DFT results

| Formula | Space group | System | Theory | Result |
|---|---|---|---|---|
| SrYZn2Ga2 | P-3m1 | (11-20) surface, 4.4 Å film | HSE | calculated band gap 0.00 eV |
| GaMg6Sn | P4/mmm, no. 123 | - | vdW-DF3-opt1 | electronic density of states near the Fermi level (within about 0.4 eV) 0.375 states/eV per atom |